Simulation summary

| compound | space group | functional | electronic density of states near the Fermi level (within about 0.4 eV) [states/eV per atom] |
|---|---|---|---|
| Y2Pt9Ag | P4/mmm | optB88-vdW | 0.780 |